Calculated properties

HSE06 on r2SCAN geometries predicts that an In atom (bonded to 6 O; 3.71 Å from the defect) at an O vacancy with two H 4.1 and 4.2 Å away (charge 0; as two H on metals; the missing O was bonded to 4 In; the metals nearest to the vacant site are In at 2.3 Å, In at 2.6 Å, In at 2.6 Å, In at 2.8 Å and Zn at 3.0 Å) in amorphous InZnO_x (In/Zn = 1/2) (remark: such values missed their lab check, which had only other elements; a learned potential made the glass) has a ¹¹⁵In quadrupolar coupling constant C_Q of 103 MHz.
optB86b-vdW on r2SCAN geometries gives Pt on Al's site in ScAl [Pm-3m] (rich limits set by the pure elements or spontaneous vacancies, ignoring other compounds) (remark: not checked against measurements) a solution energy of Pt under Sc-rich conditions, relative to bulk Pt of -2.22 eV and a solution energy of Pt under Al-rich conditions, relative to bulk Pt of -1.27 eV.
PBEsol predicts that As6 Cd2 La3 [No. 12] (r2SCAN-relaxed structure, b < c < a) has a resistivity times electron mean free path (same λ for all states, from the directional mean of the conductivity) of 34.8 ×10⁻¹⁶ Ω m².
DD-PBE0 on r2SCAN+rVV10 geometries gives a coherent, periodic (001) multilayer of perovskite-phase SrTiO3 and SrHfO3 (2 and 2 cation planes in turn, stress-free, space group Pmc21) (remark: not checked against measurements) a calculated band gap of 4.48 eV.
RPBE on rescaled r2SCAN geometries gives a substrate-free layer, 1.12 nm thick, parallel to the (110) plane of wolfram [No. 229] (5 layers of atoms, upper face decorated with ordered oxygen adatoms (7 nm⁻²), J ∥ [001], T = 300 K) (remark: not checked against measurements) a width-normalised Sharvin conductance GSh/W of 11.6 G₀/nm, a G_ballistic/A of 0.794 ×10¹⁵ S/m², a ratio of ballistic conductance per cross-sectional area to that of the bulk of 0.882, a conductivity normalised by its bulk value at the same constant τ of 0.604 and a G_bal/G_bal,clean along the same crystal direction of 0.662.
r2SCAN+rVV10 with HSE06 band edges + a hydrogenic model with r2SCAN's band mass predicts that bismuth-site magnesium (Mg(Bi)) in Bi1 Sb1 Te3 [No. 10] (ordered phase of the alloy, optimal growth conditions for incorporation, chemical potentials of -1.96 eV (Mg) and -0.54 eV (Bi) relative to their elemental references) (remark: an unsure finite-size correction; not checked against measurements) has a formation energy at the VBM for charge state 0 of 0.34 eV.
r2SCAN predicts that an O atom (bonded to 3 Ga; 2.60 Å from the defect) at interstitial H (charge -1; as a hydroxyl; nearest metals Ga at 2.4 Å, Ga at 2.5 Å, Ga at 2.6 Å, Ga at 3.1 Å and Ga at 3.2 Å) in amorphous GaZnO_x (Ga/Zn = 5/1) (remark: not checked against measurements; a learned potential made the glass; metals trap two of the electrons; includes a lasting rearrangement of the glass; without the cell's charged background, about 0.2 eV higher per unit of positive charge; with the core hole its sign may differ) has an initial-state ΔBE(O 1s) vs. the O mean in the defect-free film of 0.44 eV and an initial-state chemical shift of the O 1s XPS binding energy from the same atom's defect-free value of 0.20 eV.
r2SCAN predicts that an In atom (with a share of the trapped electrons; neighbours O at 2.07, 2.10, 2.17 and 2.27 Å; nearest metal In at 2.78 Å; 2.5 Å from the defect) at interstitial H (charge -1; as a hydroxyl; nearest metals In at 2.5 Å, In at 2.6 Å, In at 2.7 Å, In at 2.9 Å and In at 3.0 Å) in amorphous In2O3 (remark: a learned potential made the glass; it may ionize in a larger cell; metals trap two of the electrons, and in HSE06 such forms are almost never as stable as charge +1) has an additional s electron count in the atom's sphere compared with its defect-free value of 0.06.
LAK on r2SCAN geometries gives an H atom (neighbours Ga at 1.58 Å (which has 3 O); nearest O at 2.63 and 2.64 Å; H at 1.88 Å) at an O vacancy holding two H (charge +2; as one H on metal and a hydroxyl; the missing O was bonded to 1 Ga and 3 Zn; nearest metals Ga at 1.7 Å, Zn at 2.3 Å, Zn at 2.8 Å, Zn at 3.0 Å and Zn at 3.4 Å) in amorphous GaZnO_x (Ga/Zn = 1/2) (remark: such values missed their lab check, which had only other elements; a learned potential made the glass) a C_Q(²H) of 0.076 MHz and an EFG asymmetry parameter η of 0.10.
rev-vdW-DF2//r2SCAN+rVV10 predicts that the reaction O-GaCl2* + H2O → O-GaCl(OH)* + HCl (co-reactant's ligand exchange; following O-H* + GaCl3 → O-GaCl2* + HCl; the grafted Ga is bonded to one O and two OH of the surface) on β-Ga2O3(010), hydroxylated, terminal OH 5.8 nm⁻², bridging OH 5.8 nm⁻² (1.37 nm² supercell) (remark: not checked against measurements) has an adsorption energy before reaction (negative if bound) of -0.75 eV, a ΔE_rxn from the separated reactants to the separated products of 0.22 eV, a reaction energy ΔE, separated reactants → adsorbed products (before desorption) of -0.18 eV and a ΔE_des of the gaseous product of 0.40 eV.
r2SCAN+rVV10 predicts that isopropanol on bare platinum(111) (molecular adsorption, coverage 0.94 nm⁻²) (remark: this method missed its lab check) has an electronic adsorption energy ΔE_ads, exothermic negative of -0.91 eV.
HSE06 gives a lutetium–tungsten defect pair (Lu(Hf)–W(Hf)) in monoclinic hafnium(IV) oxide [No. 14] (charge 0, spin 1/2, about C1 symmetry, nucleus: O with 1 W at 1.96 Å, 1 Hf at 2.04 Å and 1 Lu at 2.17 Å, 1.96 Å from the atom with the most spin) a ¹⁷O A-tensor eigenvalue of smallest magnitude of 5.46 MHz, an oxygen-17 hyperfine interaction tensor eigenvalue with the middle absolute value of 6.45 MHz, an oxygen-17 hyperfine interaction tensor eigenvalue farthest from zero of -7.15 MHz and a core-polarization contribution to the ¹⁷O isotropic hyperfine coupling constant of 1.22 MHz.
PW6B95-D3(BJ)//ωB97X-D3(BJ) predicts that the exchange reaction SiCl(CH2CH3)2(CH3)(g) + Zn(C2H5)2(g) → SiCl(CH2CH3)3(g) + Zn(C2H5)(CH3)(g) (remark: not checked against measurements; a lower saddle may exist) has an activation enthalpy at 298 K relative to the separated reactants on the singlet surface of 161.7 kJ/mol.
PBEsol on rescaled r2SCAN geometries (VASP) predicts that Mg_Al at the ISF on the (111) plane in aluminium nitride [No. 216] (q = -1) (remark: not checked against measurements; uncertain by about 0.02 eV from the potential step across the fault) has a dopant segregation energy at the site closest to the fault plane, taken from the side of the polar fault with the lower dopant energy, negative values meaning segregation is favored of 0.258 eV and a minimum segregation energy over sites near the planar fault, for the side of the polar fault on which the defect has the lower energy, negative if bound to the fault of -0.013 eV.
DD-PBE0 on HSE06 geometries predicts that Al on Si's site next to Si on Hf's site in HfSiO4 [I41/amd] (charge 0, spin 1/2, about C1 symmetry, nucleus: Al with 4 O at 1.73 to 1.87 Å, part of the defect, 1.87 Å from the atom with the most spin) (remark: a lower, rearranged state exists; the isotropic part lacks core polarization) has a ²⁷Al Fermi contact coupling A_iso of -12.6 MHz and a b(²⁷Al) = (A∥ − A_iso)/2 of 0.82 MHz.
r2SCAN predicts that a carbon–tungsten defect pair (C(S)–W(Mo)) in 2H-moly disulfide (2H polytype, at the measured lattice, charge -1, Cs symmetry, local vibrational mode: the 2nd highest of 3) has a ¹²C→¹³C isotope shift of the harmonic frequency for the defect's C atom of -20.7 1/cm.